Simulation summary

DFT (PBEsol) run on CrTaS4 in Cmmm, -0.75% uniaxial strain along [010] finished: density of states within about 0.2 eV of the Fermi level = 0.417 states/eV per atom, spin polarisation near the Fermi level = 36.52 %, largest spin moment on one atom = 2.384 μB, energy relative to the unstrained cell = 0.682 meV/atom, uniaxial stress, positive in tension = -1.466 GPa
DFT (PBEsol) run on PbCdSe2 in P3m1 finished: mean electron mass = 0.34 electron masses
PET-MAD-S 1.6 (machine-learned potential) run on ScTeCl, ultrathin sheet, +1% biaxial strain in its plane (remark: without LO-TO splitting) finished: top optical phonon = 295 cm⁻¹
DFT (LDA) run on YGaAl2N4 in C2/m finished: calculated smallest direct gap = 1.909 eV
DFT (LDA) run on O3-NaCoO2 in R-3m, +3% uniaxial strain along [1-100] finished: volume = 9.1 Å³ per atom
DFT (PBEsol) run on Be2RuPt in P4/mmm, at 6 GPa finished: lattice constant a = 2.751 Å, lattice constant c = 5.573 Å, density = 12.37 g/cm³, mean distance to the nearest neighbour = 2.379 Å, shortest distance from Ru to its first shell of neighbours = 2.365 Å, longest distance from Ru to its first shell of neighbours = 2.365 Å
MACE-MPA-0 (machine-learned potential) run on Zn3Bi2 in Pn-3m finished: volume = 28.3 Å³ per atom
optB86b-vdW run on SnGeSeS3 in P1 finished: calculated band gap = 1.75 eV
MACE-MPA-0 (machine-learned potential) run on KScHf2O6 in P4/mmm finished: energy of formation = -3.11 eV per atom
r2SCAN+D3(BJ) run on zinc-blende CdTe, -1.5% biaxial strain in the (001) plane finished: calculated band gap = 1.22 eV [experimental value: unstrained CdTe (zinc blende, F-43m): band gap 1.5 eV]
DFT (PBE) run on Fe7Ni in P4/mmm, +1.5% shear strain between [110] and [001] finished: net moment = 2.23 μB per atom
DFT (PBEsol) run on AlBN2 in P-4m2, -3.6% biaxial strain in the (001) plane finished: static permittivity = 9.5
DFT (PBEsol) run on KCoF3 in P4/mmm, at 1.5 GPa finished: net moment = 0.00 μB per atom
PBE+D3(BJ) run on SbTaS4 in P3m1 finished: density = 5.722 g/cm³, mean distance to the nearest neighbour = 2.546 Å, lattice constant a = 3.494 Å, lattice constant c = 11.83 Å, mean distance from the Ta site to its 6 nearest neighbours = 2.497 Å
DFT (PBE) run on TaVS5 in I4mm finished: density of states within about 0.2 eV of the Fermi level = 0.579 states/eV per atom
DFT (PBE) run on MgCu4Sn in F-43m, -0.75% uniaxial strain along [110] (remark: doubtful) finished: density of states within about 0.2 eV of the Fermi level = 0.150 states/eV per atom